1. Ba₂FePbO₆ (space group Fm3̄m, cubic): PBEsol+DMFT (remark: not the ground state) largest lasting magnetic moment of any d shell in the paramagnetic regime 3.699 Bohr magnetons, max. instantaneous d moment 3.868 Bohr magnetons
2. PbCuO2 (space group Cmmm), on the lattice of CaCuO2: PBEsol+DMFT largest lasting magnetic moment of any d shell in the paramagnetic regime 0.057 Bohr magnetons, max. instantaneous d moment 0.562 Bohr magnetons, quasiparticle mass enhancement 1/Z 1.044
3. Ba₃FeSn₂O₉ (space group P3̄m1, trigonal): PBEsol+DMFT largest lasting magnetic moment of any d shell in the paramagnetic regime 3.853 Bohr magnetons, max. instantaneous d moment 4.001 Bohr magnetons
4. FeCu₂Au (space group R3̄m, rhombohedral): PBEsol+DMFT largest lasting magnetic moment of any d shell in the paramagnetic regime 2.379 Bohr magnetons, max. instantaneous d moment 2.651 Bohr magnetons
5. WCo (space group Pm3̄m, cubic): PBEsol+DMFT (remark: not the ground state) largest lasting magnetic moment of any d shell in the paramagnetic regime 0.804 Bohr magnetons, max. instantaneous d moment 1.589 Bohr magnetons, quasiparticle mass enhancement 1/Z 1.860
6. VCo₄Ga₃ (space group Cmmm, orthorhombic), ordering with Cmmm symmetry, 33% of pairs unlike: PBEsol+DMFT largest lasting magnetic moment of any d shell in the paramagnetic regime 0.346 Bohr magnetons, max. instantaneous d moment 1.799 Bohr magnetons, quasiparticle mass enhancement 1/Z 1.641
7. Ta₂Cr₃Ru (space group R3̄m, rhombohedral): PBEsol+DMFT largest lasting magnetic moment of any d shell in the paramagnetic regime 0.350 Bohr magnetons, max. instantaneous d moment 1.999 Bohr magnetons, quasiparticle mass enhancement 1/Z 1.228
8. elpasolite Cs₂KCoF₆: PBEsol+DMFT largest lasting magnetic moment of any d shell in the paramagnetic regime 3.819 Bohr magnetons, max. instantaneous d moment 3.840 Bohr magnetons
9. B2 NiMn (space group Pm-3m), -0.5% biaxial strain in the (001) plane: PBEsol+DMFT largest lasting magnetic moment of any d shell in the paramagnetic regime 3.529 Bohr magnetons, max. instantaneous d moment 3.682 Bohr magnetons
10. MnRhIr6 (space group Fmmm): PBEsol+DMFT largest lasting magnetic moment of any d shell in the paramagnetic regime 2.277 Bohr magnetons, max. instantaneous d moment 2.896 Bohr magnetons
11. Tl₂LiMnH₆ (space group P3̄m1, trigonal), under 4 GPa: PBEsol+DMFT largest lasting magnetic moment of any d shell in the paramagnetic regime 2.012 Bohr magnetons, max. instantaneous d moment 2.433 Bohr magnetons
12. Ti₂IrSi₂ (space group P4/mbm, tetragonal): PBEsol+DMFT largest lasting magnetic moment of any d shell in the paramagnetic regime 0.156 Bohr magnetons, max. instantaneous d moment 1.624 Bohr magnetons, quasiparticle mass enhancement 1/Z 1.152